DFT results

Calculations on 3C-AlN with PET-OMAD-S (machine-learned potential) yield a longitudinal speed of sound in a polycrystal of 10.34 km/s, a transverse speed of sound in a polycrystal of 5.939 km/s and an elastic Debye temperature of 896.8 K. When AlN (P63mc) is measured, the longitudinal speed of sound is 10.45 km/s (ceramic, sintered, 1-2% porosity, typical value) and the Debye temperature is 1150 K (298 K). When AlN (wurtzite, P63mc) is measured, the transverse speed of sound is 6333 m/s. With DFT (PBEsol), we obtain for In₃Ga₂AlP₆ [C222] a longitudinal speed of sound in a polycrystal of 5.486 km/s, a transverse speed of sound in a polycrystal of 3.048 km/s and an elastic Debye temperature of 357.1 K. With r2SCAN meta-GGA, we obtain for Hf₂ZrNb₆Mo₃ [Cmmm] a longitudinal speed of sound in a polycrystal of 4.693 km/s, a transverse speed of sound in a polycrystal of 2.053 km/s and an elastic Debye temperature of 261.4 K. With DFT (PBEsol), we obtain for ordered Ta₂.₅Nb₁.₅Pt [Amm2] a longitudinal speed of sound in a polycrystal of 4.348 km/s, a transverse speed of sound in a polycrystal of 1.912 km/s and an elastic Debye temperature of 249.7 K. Calculations on Ba₂AuP [Fm3̄m] with MACE-MPA-0 (machine-learned potential) yield a longitudinal speed of sound in a polycrystal of 2.784 km/s, a transverse speed of sound in a polycrystal of 1.545 km/s and an elastic Debye temperature of 162.4 K. Calculations on ordered In₀.₂Al₀.₄Ga₀.₄As [Imm2] with DFT (PBEsol) yield a longitudinal speed of sound in a polycrystal of 4.956 km/s, a transverse speed of sound in a polycrystal of 2.808 km/s and an elastic Debye temperature of 323.5 K. Calculations on rock salt SrSe with DFT (PBEsol) yield a longitudinal speed of sound in a polycrystal of 4.264 km/s, a transverse speed of sound in a polycrystal of 2.508 km/s and an elastic Debye temperature of 267.2 K. Calculations on ScPdAu₄ [C2/m] with DFT (PBEsol) yield a longitudinal speed of sound in a polycrystal of 3.812 km/s, a transverse speed of sound in a polycrystal of 1.724 km/s and an elastic Debye temperature of 226.1 K. Calculations on ordered W₀.₅Mo₀.₅GeSi [Amm2] with DFT (PBEsol) yield a longitudinal speed of sound in a polycrystal of 6.774 km/s, a transverse speed of sound in a polycrystal of 4.257 km/s and an elastic Debye temperature of 577.8 K. With DFT (PBEsol), we obtain for Na4ZnAsP [R3m] a longitudinal speed of sound in a polycrystal of 4.037 km/s, a transverse speed of sound in a polycrystal of 2.199 km/s and an elastic Debye temperature of 247.9 K. With DFT (PBEsol), we obtain for V₆PtSi [Pm3̄] a longitudinal speed of sound in a polycrystal of 6.633 km/s, a transverse speed of sound in a polycrystal of 3.599 km/s and an elastic Debye temperature of 507.9 K. Calculations on Al₄NP₃ [Cm] with SOGGA yield a longitudinal speed of sound in a polycrystal of 8.105 km/s, a transverse speed of sound in a polycrystal of 4.413 km/s and an elastic Debye temperature of 566.5 K. With DFT (PBEsol), we obtain for GaAl₂P₂Sb [Imm2] a longitudinal speed of sound in a polycrystal of 5.817 km/s, a transverse speed of sound in a polycrystal of 3.265 km/s and an elastic Debye temperature of 380.6 K. With HSE06 hybrid DFT, we obtain for GdGaO₃ [R3c] a longitudinal speed of sound in a polycrystal of 5.615 km/s, a transverse speed of sound in a polycrystal of 3.132 km/s and an elastic Debye temperature of 462.9 K. Calculations on FeMo₂Mn [F4̄3m] with MACE-MPA-0 (machine-learned potential) yield a longitudinal speed of sound in a polycrystal of 5.842 km/s, a transverse speed of sound in a polycrystal of 3.043 km/s and an elastic Debye temperature of 420.5 K. Calculations on Au₆Sn₂Bi₃Sb [Amm2] with DFT (PBEsol) yield a longitudinal speed of sound in a polycrystal of 2.939 km/s, a transverse speed of sound in a polycrystal of 1.188 km/s and an elastic Debye temperature of 139.2 K.